Q: What does GGA-PBEsol give for Ti2Si (I4/mcm) (wavelength: 633, thickness: 10)?
A: The b* (yellowness/blueness) is -1, the C*ab is 3, the solar absorptance αs (flat surface) is 43 %, the luminous transmittance in daylight (10 nm film) is 23 %, the width of the spectral range with hyperbolic behavior is 0.00 eV and the absolute reflectance anisotropy between polarizations at 633 nm is 2 points.

Q: What does GGA-PBEsol give for SiTi3 (P4_2/n) (wavelength: 555, thickness: 10)?
A: The b* (yellowness/blueness) is 3, the C*ab is 3, the solar absorptance αs (flat surface) is 43 %, the luminous transmittance in daylight (10 nm film) is 24.3 %, the width of the spectral range with hyperbolic behavior is 0.00 eV and the absolute reflectance anisotropy between polarizations at 555 nm is 1 points.

Task: estimate the GGA-PBEsol result for T2-B2SiV5 (wavelength: 350, thickness: 10).
Answer: b* (yellowness/blueness) 0.0, C*ab 1, solar absorptance αs (flat surface) 43 %, luminous transmittance in daylight (10 nm film) 20 %, width of the spectral range with hyperbolic behavior 0.00 eV and absolute reflectance anisotropy between polarizations at 350 nm 1 points

Task: estimate the GGA-PBEsol result for CaAuP (P63/mmc) (wavelength: 633, thickness: 10).
Answer: b* (yellowness/blueness) 4, C*ab 4, solar absorptance αs (flat surface) 55 %, luminous transmittance in daylight (10 nm film) 26 %, width of the spectral range with hyperbolic behavior 0.00 eV and absolute reflectance anisotropy between polarizations at 633 nm 1 points